- Ag2Ga2S3Se [C2]: HSE06 hybrid DFT (remark: doubtful: two programs disagree under PBEsol; without LO-TO splitting) highest Γ-point phonon frequency 356 cm-1
- Ru₄Nb₅Hf₃ [I4/mmm, No. 139], -2% [001] uniaxial strain: DFT (PBEsol) (remark: without LO-TO splitting) highest Γ-point phonon frequency 229 cm-1
- LaAg2Al2 [I4/mmm], +1% uniaxial strain along [110]: HSE06 hybrid DFT (remark: without LO-TO splitting) highest Γ-point phonon frequency 339 cm-1
- In₂CdAg₃Pd₃Pt₃ [Cmm2, No. 35]: PET-OMat-S (machine-learned potential) (remark: without LO-TO splitting) highest Γ-point phonon frequency 179 cm-1
- Cd₂BeTe₃ [P3m1, No. 156], (0001)-plane biaxial strain: -2.4%: r2SCAN meta-GGA (remark: without LO-TO splitting) highest Γ-point phonon frequency 475 cm-1
- Ni₂Nb₃Ta [Amm2, No. 38], (100)-plane biaxial strain: -2.4%: PET-MAD-S 1.6 (machine-learned potential) (remark: without LO-TO splitting) highest Γ-point phonon frequency 267 cm-1
- SnGe12Si3 [P3m1]: r2SCAN meta-GGA (remark: without LO-TO splitting) highest Γ-point phonon frequency 397 cm-1
- Bi4Al3GaO12 [P-1]: HSE06 hybrid DFT (remark: without LO-TO splitting) highest Γ-point phonon frequency 712 cm-1
- hcp elemental ruthenium, +3% [0001] uniaxial strain: DFT-LDA (remark: without LO-TO splitting) highest Γ-point phonon frequency 227 cm-1
- VSe (vanadium(II) selenide) [P6₃/mmc, No. 194], +1% [0001] uniaxial strain: DFT (PBEsol) (remark: not the ground state; without LO-TO splitting) highest Γ-point phonon frequency 253 cm-1
- In₃AuP₂Te₂ [P4̄m2, No. 115]: GAM (remark: without LO-TO splitting) highest Γ-point phonon frequency 281 cm-1
- ZrTiGe [Ima2, No. 46]: MACE-MPA-0 (machine-learned potential) (remark: without LO-TO splitting) highest Γ-point phonon frequency 212 cm-1
- InRhNiHf [F4̄3m, No. 216], in the unit cell of HfRuRhIn: SevenNet-0 (machine-learned potential) (remark: without LO-TO splitting) highest Γ-point phonon frequency 143 cm-1
- GaAlB2P4 [Amm2], -3% biaxial strain in the (001) plane, other dimensions held: PET-MAD-S 1.6 (machine-learned potential) (remark: without LO-TO splitting) highest Γ-point phonon frequency 729 cm-1
- SnNbZr [I4/mmm, No. 139], (110)-plane biaxial strain: +3%: r2SCAN meta-GGA (remark: without LO-TO splitting) highest Γ-point phonon frequency 229 cm-1
- TaNb5Fe2 [I4/mmm]: PET-OMat-S (machine-learned potential) (remark: without LO-TO splitting) highest Γ-point phonon frequency 227 cm-1
- ZnPdRhAl [F4̄3m, No. 216]: WC (remark: without LO-TO splitting) highest Γ-point phonon frequency 293 cm-1
- InGaAlBAs4 [I-4]: r2SCAN meta-GGA (remark: without LO-TO splitting) highest Γ-point phonon frequency 549 cm-1
- Ga₃B₂NP₄ [R3m, No. 160]: PET-MAD-S 1.6 (machine-learned potential) (remark: without LO-TO splitting) highest Γ-point phonon frequency 723 cm-1
- CsIrTe2 [P63/mmc]: SOGGA11 (remark: without LO-TO splitting) highest Γ-point phonon frequency 180 cm-1
- SnInBaH [P3m1, No. 156]: PET-OMAD-S (machine-learned potential) (remark: without LO-TO splitting) highest Γ-point phonon frequency 998 cm-1
- Ga₆InAs₅Sb₂ [Imm2, No. 44], at 1.5 GPa: DFT (PBEsol) (remark: without LO-TO splitting) highest Γ-point phonon frequency 265 cm-1
- GaAlTa₈Ge₂ [P422, No. 89], (001)-plane biaxial strain: -2.4%: PET-OMAD-S (machine-learned potential) (remark: without LO-TO splitting) highest Γ-point phonon frequency 411 cm-1
- NaAg3ZrSe4 [P-43m], -1% biaxial strain in the (111) plane: r2SCAN meta-GGA (remark: without LO-TO splitting) highest Γ-point phonon frequency 270 cm-1